Calculated properties

Calculations on an O atom (bonded to 2 Ga and 1 Zn; 3.98 Å from the defect) at interstitial H (charge -1; as H on metal; nearest metals Ga at 1.6 Å, Zn at 2.4 Å, Ga at 3.3 Å, Zn at 3.4 Å and Zn at 3.5 Å) in low-density non-crystalline InGaZnO4 (mass density 4.75 g/cm³) with LAK on r²SCAN geometries (remark: such values missed their lab check; a learned potential made the glass; usually not the lowest form at this charge) yield a quadrupole coupling C_Q of ¹⁷O of 4.60 MHz.

Calculations on Al replacing Ni at a (101) twin boundary in NiSi (MnP-type) (0.99 solutes per nm² of boundary) with r²SCAN + Landauer transport (remark: this method missed its lab check on pure metals' clean boundaries; a lower structure may exist; may not be converged) yield a specific resistance added to the clean boundary's of -0.18 fΩ m², a specific resistance of 1.49 fΩ m², a mean electron reflection probability of 48.2 % and a Landauer conductance per area of 0.3230 ×10¹⁵ S/m².

With HSE06, we obtain for a Cr_Hf center in monoclinic hafnium oxide [P21/c, no. 14] (charge +2, spin 1, about C1 symmetry, nucleus: O with 3 Hf at 2.05 to 2.14 Å, 5.23 Å from the atom with the most spin) (remark: a lower, rearranged state exists) an isotropic ¹⁷O hyperfine coupling a of -7.03 MHz, an axial ¹⁷O hyperfine coupling b (A∥ = a + 2b) of -7.69 MHz, a quadrupole coupling eQVzz/h of ¹⁷O of -0.77 MHz, a field-gradient asymmetry η of 0.81, a net spin on the atom (in its Voronoi cell) of 0.089 electrons and a net s spin on the atom (in its PAW sphere) of 0.002 electrons.

Calculations on a Hg_C center in carbon (C) [Fd-3m, no. 227] (total magnetization (μB): 2 for q = 0, 1 for q = -1) with r2SCAN (remark: the spin is unsure; such energies were too low in their lab check) yield a vertical emission energy if radiative (electron capture at charge 0) of 1.90 eV, a vertical photoionization energy (electron release from charge -1) of 2.14 eV, a vertical emission energy if radiative (hole capture at charge -1) of 2.22 eV and a vertical photoionization energy (hole release from charge 0) of 2.46 eV.